Calculated properties

Crystal  Space group  System  Functional  Remark  Result
CO on hydroxylated α-Al$_{2}$O$_{3}$(0001) (5.1 terminal OH, 5.1 bridging OH per nm²)  -  coverage 0.73 × 10¹⁴ cm⁻², molecular state  ωB97M-V//r2SCAN+rVV10  not checked against measurements  adsorption energy (negative if bound) -0.24 eV
SiH$_{3}$SiHSiH$_{3}$ adsorbate on Si-terminated TaSi$_{2}$(10-12) bearing 7.9 Br atoms nm⁻²  -  A = 1.53 nm²  rev-vdW-DF2  the surface itself rearranges; an adsorbed state may be short-lived; the layer has a lower arrangement that the search missed; may include a further rebuilding of the surface  Bader charge on the adsorbate (net) 0.12 e; Δφ on adsorption 0.05 eV; highest-frequency harmonic mode of the adsorbate 2195 1/cm
amorphous Ga-Zn-O with Ga:Zn = 5:1  -  H atom (neighbours Ga at 1.59 Å (which has 4 O); nearest O at 2.53 and 2.57 Å) at an O vacancy with one H 2.3 Å away (charge 0; as H on metal; the missing O was bonded to 3 Ga; the metals nearest to the vacant site are Ga at 1.6 Å, Ga at 1.7 Å, Ga at 1.9 Å, Zn at 3.2 Å and Ga at 3.3 Å)  LAK on r2SCAN geometries  not checked against measurements; a learned potential made the glass; this form is never the stable one in HSE06  isotropic hyperfine coupling a$_{iso}$(¹H) 14.8 MHz; principal value of A(¹H) with the smallest magnitude 12.7 MHz; principal value of A(¹H) with the second-largest magnitude 12.7 MHz; largest-magnitude principal value of the ¹H hyperfine tensor 19.1 MHz
V_O near the SiO$_{2}$/4H-SiC interface, polar (0001) and (000-1) faces  -  3.1 Å into the amorphous SiO2 from interface 1, the Si face, (0001), of 4H-SiC against SiO2, total charge 0, reaction: Si-Si + NH3 → Si-NH2 + H-Si  RPBE  one path at one site in one model; the bonds that change differ from those named; an end point may not be fully relaxed; the products have a lower arrangement; not checked against measurements  reverse energy barrier 1.99 eV
aqueous-phase oxidation of Si(OH)-Si at its Si-Si bond (corner site, H-passivated Si10 cluster, (111) model) by ClO⁻  -  oxidation by a one-step mechanism, 1 mol dm⁻³ etchant, 3 explicit water molecules added  PBE0-D3(BJ)/SMD//B3LYP-D4  this method missed its lab check; only the oxidant's O transfer was searched, and its Cl transfer may be much faster  activation free energy at 25 °C (largest rise from the reactants or any earlier minimum) 42.7 kJ/mol; log10 of the Eyring rate constant per bond (s⁻¹) at 25 °C and 1 M etchant 5.3
Mg on Ta's site in amorphous Ta39Al14N47  -  mean over sites  r²SCAN  not checked against measurements; a learned potential made the glass; sites were chosen for an easy hop of the host's atom  energy gained on bringing a Ta vacancy from far away to a neighbouring site -0.25 eV
CF$_{2}$ on the clean W-terminated WC(0001) surface  -  coverage 1.14 × 10¹⁴ cm⁻², molecular state  vdW-DF2  the same calculation in r2SCAN+rVV10 missed its lab check; at best metastable, as a reacted form is lower in r2SCAN+rVV10  adsorption energy (negative if bound) -2.20 eV
Zn$_{4}$SeS$_{3}$  P-43m, No. 215  $\mathrm{Ge_{Se}}$ defect, alloy with an ordered atomic arrangement  r²SCAN  the spin is unsure  number of unpaired electrons in the +1 charge state 3; number of unpaired electrons in the 0 charge state 2; number of unpaired electrons in the -1 charge state 1; number of unpaired electrons in the -2 charge state 0.0
bare Cu(110)  -  surface Cu atom (bonded to 7 Cu, and to N of the adsorbate; 0.1 Å above the adsorbate-free surface's top heavy atom; one of 2 alike) beside the adsorbed product of the step NH3 → NH2* + H* (NH3 dissociates at a bond to H), coverage 0.93 per nm²  PBEsol ΔSCF on r2SCAN+rVV10 geometries  the product may have lower forms  Cu 2p3/2 binding energy (referenced to the Fermi level, calibrated to one measured line) 932.33 eV; XPS chemical shift of Cu 2p3/2 from the substrate component -0.48 eV
the reaction HI* → H* + I* on Ru(0001) precovered with 1.3 hfac per nm²  -  1.59 nm² cell, hfac: hexafluoroacetylacetonate  RPBE//rev-vdW-DF2  not checked against measurements  ΔE$_{r}$ (each adsorbed species calculated separately) -2.16 eV
monoclinic HfO2  P21/c  Sc on Hf's site next to Zr on Hf's site, charge 0, spin 1/2, about C1 symmetry, nucleus: Hf with 7 O at 2.04 to 2.23 Å, 2.23 Å from the atom with the most spin  DD-PBE0 on HSE06 geometries  the isotropic part lacks core polarization  ¹⁷⁷Hf Fermi contact hyperfine interaction -13.9 MHz; ¹⁷⁷Hf dipolar HFC A$_{dip}$ (A∥ = A$_{iso}$ + 2A_dip) -0.65 MHz
α-cristobalite SiO2(101) with 4.9 single silanols per nm²  -  band of the O-H stretch of hydrogen-bonded OH bonded to Si (one mode per cell) at the reacting site before the step O-HfCl3* + MeOH → O-HfCl2(OMe)* + HCl (earlier: HfCl4 binds at O-H and loses Cl as HCl), 1.6 nm² cell  GGA-PBEsol  not checked against measurements; rough, from few k-points  IR band intensity per simulation cell (sum over both field directions parallel to the surface) 770 km/mol
α-quartz GeO$_{2}$  P3$_{1}$21, No. 152  $\mathrm{Hf_{Ge}}$ defect, charge +1, spin 1/2, about C1 symmetry, nucleus: Ge with 4 O at 1.72 to 1.74 Å, 4.33 Å from the atom with the most spin  r2SCAN on HSE06 geometries  the sign means little, as η is near 1  nuclear quadrupole coupling constant C$_{Q}$ of ⁷³Ge -9.84 MHz
atomic Cl adsorbed on Ni-terminated δ-Ni$_{2}$Si(100) (axes b < a < c) precovered with 5.7 SiCl per nm²  -  A = 1.05 nm²  optB88-vdW//rev-vdW-DF2  the same calculation in rev-vdW-DF2 missed its lab check on clean surfaces; the layer rearranges into a higher form than its reference, and a lower one may exist  adsorption energy E$_{ads}$ (negative = bound) -3.15 eV; ΔE$_{ads}$ relative to the clean surface (positive = weaker adsorption) 0.35 eV
3C-SiC  F-43m, No. 216  $\mathrm{In_{C}}$ defect, q = +1, 2 unpaired spins  r²SCAN  rough, as its electronic state depends on the k-points  off-centre shift of indium relative to the lattice site 0.06 Å
TiI₄(g) + 2 SiHCl₃(g) + 4 H₂(g) → TiSi₂(s) + 6 HCl(g) + 4 HI(g)  -  -  ωB97M-V with measured sublimation enthalpies and rev-vdW-DF2's formation energy of the solid  this method missed its lab check  ΔH$_{r}$ at 298 K 5.93 eV